First-principles data

Zr3N2S (P63/mmc)
functional: r2SCAN
basal-plane ρe-ph at 300 K: 50.62 μΩ·cm
c-axis ρe-ph at 300 K: 45.12 μΩ·cm
total EPC strength λ: 0.436
electron mean free path at 300 K: 5.370 nm

indium gallium zinc oxide (R3m), under 10 GPa pressure
functional: PBEsol
volume: 11.1 A^3/atom